the reaction SiH(CH3)3* → SiH(CH3)2* + CH3* on Ru(0001) precovered with 5.9 CH3 per nm², 1.02 nm² cell | harmonic transition-state theory on r²SCAN+rVV10//rev-vdW-DF2 (remark: the same calculation in rev-vdW-DF2 missed its lab check on clean surfaces' barriers; an adsorbed state may be short-lived; only an estimate, as no saddle converged; may be too fast, as any rise to the separated fragments isn't counted) | log10(k<sub>1</sub>/s⁻¹), forward step, T = 200 °C 5.9 | log10(k<sub>1</sub>/s⁻¹), forward step, T = 300 °C 6.8 | log10(k<sub>1</sub>/s⁻¹), forward step, T = 400 °C 7.4
bond-breaking step CH<sub>3</sub>OH* → CH<sub>3</sub>O* + hydrogen adatom on iridium (111) with a preadsorbed CO density of 3.9 nm⁻², 1.03 nm² cell | harmonic transition-state theory on rev-vdW-DF2 (remark: this method missed its lab check on clean surfaces' barriers) | log10(k<sub>1</sub>/s⁻¹), forward step, T = 200 °C 6.7 | log10(k<sub>1</sub>/s⁻¹), forward step, T = 300 °C 7.7 | log10(k<sub>1</sub>/s⁻¹), forward step, T = 400 °C 8.4 | log10 of the backward rate constant in site⁻¹ s⁻¹ at 300 °C and unit coverages 9.6
elementary step *HCOOH → *HCOO + *H on Rh(111) in the presence of 1.9 adsorbed MeCp per nm², 1.57 nm² cell | harmonic transition-state theory on rev-vdW-DF2 (remark: this method missed its lab check on clean surfaces' barriers) | log10(k<sub>1</sub>/s⁻¹), forward step, T = 200 °C 12.7 | log10(k<sub>1</sub>/s⁻¹), forward step, T = 300 °C 12.8 | log10(k<sub>1</sub>/s⁻¹), forward step, T = 400 °C 12.8 | log10 of the backward rate constant in site⁻¹ s⁻¹ at 300 °C and unit coverages 5.5
decomposition of chemisorbed or physisorbed AlH<sub>2</sub>Cl to surface-bound AlHCl and H on Al/Ru-terminated RuAl(110) | harmonic transition-state theory on rev-vdW-DF2 (remark: this method missed its lab check on barriers) | log10(k<sub>1</sub>/s⁻¹), forward step, T = 200 °C 12.5 | log10(k<sub>1</sub>/s⁻¹), forward step, T = 300 °C 12.7 | log10(k<sub>1</sub>/s⁻¹), forward step, T = 400 °C 12.7 | log10 of the fraction of gas-phase collisions with the surface that lead to reaction at 300 °C 0.0
reaction (CH3)2NNH2* → N(CH3)2* + NH2* on Mo(110) precovered with 4.5 N(CH3)2 per nm², 1.12 nm² cell | harmonic transition-state theory on RPBE//rev-vdW-DF2 (remark: the layer rearranges into a higher form than its reference, and a lower one may exist; only an estimate, as no saddle converged; may be too fast, as any rise to the separated fragments isn't counted; the reactant is unbound in this method, so this means little) | log10(k<sub>1</sub>/s⁻¹), forward step, T = 200 °C 9.5 | log10(k<sub>1</sub>/s⁻¹), forward step, T = 300 °C 10.3 | log10(k<sub>1</sub>/s⁻¹), forward step, T = 400 °C 10.9
Si<sub>3</sub>H<sub>8</sub>* → SiH<sub>3</sub>SiHSiH<sub>3</sub>* + H* on Cl-precovered, Si-terminated tetragonal MoSi<sub>2</sub>(112) (8.1 Cl/nm²), 1.24 nm² cell | harmonic transition-state theory on r²SCAN+rVV10//rev-vdW-DF2 (remark: the same calculation in rev-vdW-DF2 missed its lab check on clean surfaces' barriers; the surface itself rearranges; the layer has a lower arrangement that the search missed; the layer rearranges into a higher form than its reference, and a lower one may exist; may include a further rebuilding of the surface) | log10(k<sub>1</sub>/s⁻¹), forward step, T = 200 °C -9.0 | log10(k<sub>1</sub>/s⁻¹), forward step, T = 300 °C -5.4 | log10(k<sub>1</sub>/s⁻¹), forward step, T = 400 °C -2.8